Q: What does r²SCAN give for C in an interstitial position (C_i) in palladium silicide (Pd2Si) in #189 (lowest-energy site, C coordinated by 2 Si and 3 Pd)?
A: The shortest carbon-silicon distance is 1.89 Å, the shortest carbon-palladium distance is 2.18 Å and the distance from C to the nearest ideal Si lattice site is 1.75 Å.